{"formula": "La3Pt", "sg": "Pnma", "xc": "r2SCAN", "formation energy [eV/atom]": -0.7}
{"formula": "monoclinic thallium calcium iodide (Tl2Ca3I8)", "sg": "C2/m", "xc": "r²SCAN+rVV10", "formation energy [eV/atom]": -1.5}
{"formula": "Ca3Ni2Cu2Sb4", "sg": "P-3m1", "xc": "r2SCAN", "formation energy [eV/atom]": -0.6}
{"formula": "tetragonal silver gold telluride (AgAuTe2)", "sg": "P4/mmm", "xc": "r2SCAN", "formation energy [eV/atom]": 0.0}
{"formula": "Sr2Pt2ZnAl", "sg": "Ibam", "xc": "r2SCAN", "formation energy [eV/atom]": -0.8}
{"formula": "TiTa2Mn3", "sg": "P4/mmm", "xc": "r2SCAN", "formation energy [eV/atom]": -0.1}
{"formula": "hexagonal scandium iron germanide (Sc2Fe3Ge)", "sg": "P63/mmc", "xc": "r2SCAN", "formation energy [eV/atom]": -0.4}
{"formula": "tetragonal Pd12Cu3Au intermetallic", "sg": "P4/mmm", "xc": "r2SCAN", "formation energy [eV/atom]": -0.1}